Crystal & Symmetry & Method & Valence-band separation Ev1 − Ev2 [eV] \\
\hline
Na2Mo2O5(SeO3)2 & C2/c & DFT-r2SCAN & 0.14 \\